- Rh_6 cluster on TiN(111) with NH at 100% of the next-layer N sites: r2SCAN+rVV10 (remark: an idealized termination; this method missed its lab check; reactions weren't searched for, so a lower one may exist) energy of the surface-bond-breaking configuration relative to the lowest-energy intact configuration -2.15 eV
- Fe4 cluster on defective freestanding 1L-MoS2, with 1 of every 16 top-face S atoms missing: r2SCAN+rVV10 (remark: this method missed its lab check; reactions weren't searched for, so a lower one may exist) energy of the surface-bond-breaking configuration relative to the lowest-energy intact configuration -1.22 eV
- supported Fe_4 cluster on 1L HfS2 (1T polytype): r2SCAN+rVV10 (remark: this method missed its lab check; reactions weren't searched for, so a lower one may exist) energy of the surface-bond-breaking configuration relative to the lowest-energy intact configuration -0.01 eV
- a 4-atom Re cluster on monolayer MoSe2: r2SCAN+rVV10 (remark: this method missed its lab check; reactions weren't searched for, so a lower one may exist) energy of the surface-bond-breaking configuration relative to the lowest-energy intact configuration -3.21 eV
- Ti_6/CoSi2(111) (bare, Si-Co-Si-terminated): r2SCAN+rVV10 (remark: this method missed its lab check; reactions weren't searched for, so a lower one may exist) energy of the surface-bond-breaking configuration relative to the lowest-energy intact configuration -0.38 eV
- a 6-atom Nb cluster on Al(111): r2SCAN+rVV10 (remark: this method missed its lab check; reactions weren't searched for, so a lower one may exist) energy of the surface-bond-breaking configuration relative to the lowest-energy intact configuration -3.92 eV
- a 5-atom Mg cluster on Si(100)-(2×1), with one H on each dimer atom: r2SCAN+rVV10 (remark: this method missed its lab check; reactions weren't searched for, so a lower one may exist) energy of the surface-bond-breaking configuration relative to the lowest-energy intact configuration -1.02 eV
- W_3 cluster supported on bare rutile TiO2(110): r2SCAN+rVV10 (remark: depends on the slab's thickness; this method missed its lab check; reactions weren't searched for, so a lower one may exist) energy of the surface-bond-breaking configuration relative to the lowest-energy intact configuration -0.65 eV
- Ru_4 on hydroxylated m-HfO2(-111) (2.3 terminal and 2.3 bridging OH groups per nm²): r2SCAN+rVV10 (remark: this method missed its lab check; reactions weren't searched for, so a lower one may exist) energy of the surface-bond-breaking configuration relative to the lowest-energy intact configuration -0.73 eV
- supported Pd_2 cluster on 1L PtSe2 (1T polytype): r2SCAN+rVV10 (remark: this method missed its lab check; reactions weren't searched for, so a lower one may exist) energy of the surface-bond-breaking configuration relative to the lowest-energy intact configuration -0.14 eV